Simulation summary

Within rev-vdW-DF2//r²SCAN+rVV10, HfCl4 adsorbed on a full inhibitor layer of butanoic acid (bound by nPrCOOH → C4H7O* + O* + ½ H2; 4.0 per nm²) on bare W(110) (1.48 nm² cell) (remark: not checked against measurements) is found to have a molecular ΔE_ads (negative for binding) of -0.91 eV.

The etch step (*O)2SiF2 + COF2(g) → (*O)SiF3 + *OCOF (COF2 breaking the Si-O back bond; once the site has reacted with 1 HF) on amorphous SiO2 slab terminated with OH at an areal density of 4.1 nm⁻² (Si site, starting coordination 2 F (1.57, 1.58 Å) + 2 O (1.59, 1.61 Å), rupture of the 1.61 Å bond, lateral cell area 1.45 nm²) was studied in RPBE//r²SCAN+rVV10 (remark: not checked against measurements; one patch of a glass that a learned potential made; one site of one small amorphous model; the surface is metastable, as it has a lower form), where its adsorption energy E_ads before reaction (negative = exothermic) equals -0.06 eV, its energy of reaction (infinitely separated reactants to product) equals -0.10 eV and its energy of reaction from isolated reactants to product at the most favorable site sampled equals -0.31 eV.

an isolated pair of neutral C and Cu atoms (lowest electronic state found, the interaction energy over the bare nuclei's repulsion) was studied in scalar-relativistic r²SCAN (remark: not checked against measurements), where its screening function φ(0.4 Å) equals 0.112, its screening function φ(0.45 Å) equals 0.0911, its screening function φ(0.5 Å) equals 0.0723, its screening function φ(0.6 Å) equals 0.0448, its screening function φ(0.7 Å) equals 0.0283 and its screening function φ(0.8 Å) equals 0.0184.

gaseous SeO2(OH)2⁺ (doublet, cation of: dihydroxodioxoselenium) was studied in ωB97X-D3(BJ), where its smallest selenium–oxygen internuclear separation (central atom to ligand) equals 1.569 Å, its maximum centre-to-ligand Se–O distance equals 1.716 Å, its smallest ∠(O–Se–O) equals 95 ° and its largest oxygen–selenium–oxygen bond angle equals 120 °.

Within PBE0-D3(BJ), gaseous Hf(OMe)4(NH2Me) is found to have a magnitude of the dipole moment of 1.71 D, an E_HOMO of -7.10 eV, a computed energy difference between the LUMO and the HOMO of 6.78 eV, a ZPE of 609.4 kJ mol⁻¹, a standard-state entropy at 298 K of 627 J/(mol K) and a wavenumber of the strongest IR-active mode in the harmonic approximation of 1194 cm-1.

The point defect Ir_Al in Al3Ir in P63/mmc (Wyckoff multiplicity 2, site symmetry -6m2) was studied in r2SCAN meta-GGA (remark: the crystal distorts easily, so it may depend on the cell), where its relaxation volume V_rel calculated with a supercell of 144 lattice sites equals 4.8 Å³.

Within RPBE//r²SCAN+rVV10, the reaction BH2* → BH* + H* (decomposition of an adsorbed fragment; the group's H moves to a surface Si atom that is three or more bonds from its site, and its B atom bonds to a surface Ge atom that is bonded to its site) at the two atoms of one dimer (Ge-BH2 and Ge-H) on otherwise clean Si(001)-(2×1) surface (2.36 nm² slab cell) (remark: not checked against measurements; a state with two lone dangling bonds may have a lower, spin-polarized form; the surface rearranged as it relaxed) is found to have a reaction energy (negative = exothermic) of 0.48 eV.

The point defect Mo_Li in ferroelectric LiTaO3 was studied in HSE06 hybrid DFT (remark: a further charge may be stable), where its highest stable charge state equals 5 e and its minimum stable charge state equals -1 e.

Within r2SCAN meta-GGA, the point defect Ir_Zr in baddeleyite (ZrO2) (lowest-energy structure taken separately for each charge) (remark: the supercell may bias an open shell's anisotropy; not checked against measurements) is found to have a dE_f/dε for biaxial strain in the (001) plane, tension positive, q = 0 of 91 meV/% and a strain coefficient of the formation energy for uniaxial stress along [100], tension positive, charge state q = 0 of -6 meV/%.

a single Ta-for-Al substitution in the surface plane of Al3Sc(111) with mixed Al/Sc termination was studied in BEEF-vdW on rescaled rev-vdW-DF2 geometries (remark: the same calculation in rev-vdW-DF2 missed its lab check on pure metals), where its reaction energy ΔE for host + Ta(s) → Ta-substituted host + Al(s) equals 1.88 eV and its energy change on moving the impurity to this site from an equivalent site 4.9 Å below the surface equals 0.49 eV.

C on Zr's site in HfZrO4 in P-1 (an ordered alloy) was studied in G₀W₀@r²SCAN + r²SCAN relaxation energies (remark: a charge may not be stable; the host's gap may be too narrow; not converged with the cell's size; not checked against measurements), where its trap level E_t − E_v (-1/-2) equals 4.75 eV.

A Cl atom (bonded to Zr, and to Ti of the surface; Cl-Zr 2.51 Å, Cl-surface Ti 2.45 Å; one of 2 alike) of intact adsorbed ZrCl4 on clean C54-TiSi2(001) slab (adsorbate coverage of 0.64 per nm²) was studied in r²SCAN on r²SCAN+rVV10 geometries (remark: the thin slab distorts; the surface is metastable, as it has a lower form; partly dissociated, with a bond stretched by over 18%), where its Bader atomic charge q(Cl) in the electronic ground state equals -0.70 e, its Bader charge on Cl in the core-hole state, including the charge of the hole equals -0.07 e and its number of electrons gained by the adsorbate on core-hole formation from Bader analysis, which overestimates the charge transfer equals 0.59.

the transition state of the gas-phase reaction Hf(CH3)2Cp2 + SiH(OSiH3)3 → Hf(Si(OSiH3)3)(CH3)Cp2 + CH4 (singlet path; second reactant: a molecular model of a hydride; surface modeled: silica) was studied in ωB97X-D3(BJ), where its magnitude of the imaginary vibrational frequency equals 1031 cm-1, its Hf···H separation in the additional bonding contact between the reactants equals 1.89 Å, its Mayer bond order of the extra hafnium–hydrogen bond connecting the two reactant fragments equals 0.32, its C···Si separation in the additional bonding contact between the reactants equals 2.74 Å, its Mayer bond order of the extra carbon–silicon bond connecting the two reactant fragments equals 0.15 and its overall charge on the first reactant's atoms by Hirshfeld (stockholder) partitioning equals 0.15 e.

Within LC-ωPBE-D3(BJ)/SMD//B3LYP-D4, the aqueous cleavage of the Si-O bond of SiH(SiH3)2-OH (a cluster model of silicon) by HF (3 further explicit waters, etchant at 1 mol/L, associative path) (remark: this method missed its lab check) is found to have a ΔG‡ at 25 °C (maximum rise in G from the reactants or any prior minimum) of 60.2 kJ mol⁻¹ and a base-10 logarithm of the per-bond Eyring rate in s⁻¹ at 25 °C and an etchant concentration of 1 mol L⁻¹ of 2.2.

Within r²SCAN+rVV10, the etch step HCl(g) → Cl (on 1 Al and 2 Ni) + H (on 1 Al and 1 Ni) (HCl breaking its H-Cl bond) on clean NiAl(110) (lateral cell area of 0.92 nm²) is found to have a zero-point energy contribution to the activation energy from the adsorbed state of -0.08 eV, a ZPE correction to E_TS (referenced to separated reactants) of -0.07 eV, a zero-point energy change upon adsorption prior to reaction of 0.01 eV and a ΔZPE of reaction (separated reactants → product) of 0.01 eV.

Within PBEsol + spin-orbit coupling + Boltzmann transport, OsAl(110) substrate with the CsCl-type structure and a thin melt-quenched TiN coating (areal atomic density of layer 43 nm⁻², 2 samples averaged, 102 Å² periodic surface cell) (remark: the same calculation in r2SCAN missed its lab check on pure metals; a learned potential made the layer; the bare face reconstructs in this cell; so thin a layer can crystallize, which makes the result depend on the cell) is found to have a 1 - p (0 for a specular surface) of 0.571, a resistivity increase due to surface scattering times film thickness, per surface, for thick films, averaged over the direction of current flow of 6.63 μΩ cm nm, an excess resistivity × film thickness per surface, thick-film limit, for current flow along [001] of 4.45 μΩ cm nm and an excess resistivity × film thickness per surface, thick-film limit, for current flow along [1-10] of 8.80 μΩ cm nm.